Task: estimate the r²SCAN result for Ni substituting for Zn (site 5 of 5) in Cd3Zn5O8 (space group P3m1) (1 in 15) (remark: doubtful: the moment doesn't fit the electron count, so bands are partly filled on this k-mesh).
Answer: M_tot per cell 2.125 μB and maximum spin magnetic moment on a single atom 1.695 μB

Q: What does BEEF-vdW give for the (110) facet of Al4Ir5Hf (space group P4/mmm) (8.4 Å thick film) (remark: doubtful: it includes the strain energy of another functional's geometry)?
A: The surface energy γ is 2.24 J/m2.

Q: What does r²SCAN give for the (11-20) surface of Pd2AsTe (space group P-6m2) (9.9 Å film)?
A: The mean nearest-neighbor separation is 2.575 Å, the film thickness measured between the outermost atomic centers is 8.235 Å and the shortest interatomic distance is 2.468 Å.

Q: What does DD-RSH-CAM give for KCsSSe (space group P3m1)?
A: The calculated band gap is 3.37 eV.

Task: estimate the r²SCAN result for Pt substituting for Pd in LaYPd2 (space group P4/mmm) (1 in 16).
Answer: substitution energy -0.84 eV

Task: estimate the DD-RSH-CAM result for AgBSe2 (space group I-42d).
Answer: calculated band gap 2.80 eV

Task: estimate the SevenNet-0+D3(BJ) (machine-learned potential) result for Al2ZnSiAs4 (space group I-42m).
Answer: Voigt–Reuss–Hill shear modulus 26.25 GPa, modulus of elasticity (Hill average) 69.98 GPa, second-order elastic constant C11 93.99 GPa, second-order elastic constant C12 58.99 GPa, second-order elastic constant C13 57.51 GPa and second-order elastic constant C33 91.70 GPa

Task: estimate the HSE result for a neutral Rh antisite on the Ge site (site 1 of 3) in Rh3La2MgGe4 (space group P-4m2) (30-atom cell, chemical potentials of the pure elements) (remark: doubtful: it includes the strain energy of another functional's geometry).
Answer: defect formation energy 1.42 eV